First-principles data

## PbCdTe2 in R-3m
GGA-PBE results
elastic constant C44: 19.88 GPa

## ScNbCo2Sb2 in R3m
PET-OMat-S (machine-learned potential) results
elastic constant C44: 84.08 GPa

## Sn3Si5 in R3
SevenNet-0 (machine-learned potential) results
elastic constant C44: 11.76 GPa
highest zone-centre vibration of the computed cell: 418.0 cm⁻¹
Poisson's ratio (Hill average): 0.387
Vickers hardness (empirical estimate): 1.749 GPa
longitudinal speed of sound in a polycrystal: 3.784 km/s
transverse speed of sound in a polycrystal: 1.623 km/s

## RbLuOS in R3m
MACE-MPA-0 (machine-learned potential) results
elastic constant C44: 28.59 GPa

## Th2Ag in I4/mcm
PET-MAD-S 1.6 (machine-learned potential) results
elastic constant C44: 22.81 GPa
Poisson's ratio (Hill average): 0.346
longitudinal speed of sound in a polycrystal: 3.042 km/s
transverse speed of sound in a polycrystal: 1.476 km/s
elastic Debye temperature: 162.8 K

## Zr4TaC5 in I4/mmm
SevenNet-l3i5 (machine-learned potential) results
elastic constant C44: 134.0 GPa
Poisson's ratio (Hill average): 0.233
longitudinal speed of sound in a polycrystal: 7.516 km/s
transverse speed of sound in a polycrystal: 4.435 km/s
elastic Debye temperature: 626.0 K

## WSiC2 in R3m
PET-OMat-S (machine-learned potential) results
elastic constant C44: 67.52 GPa
Poisson's ratio (Hill average): 0.336
longitudinal speed of sound in a polycrystal: 6.206 km/s
transverse speed of sound in a polycrystal: 3.083 km/s
elastic Debye temperature: 453.6 K

## Zn2SeTe in P-4m2
r²SCAN results
elastic constant C44: 36.47 GPa
Poisson's ratio (Hill average): 0.292
longitudinal speed of sound in a polycrystal: 4.118 km/s
transverse speed of sound in a polycrystal: 2.231 km/s
elastic Debye temperature: 251.5 K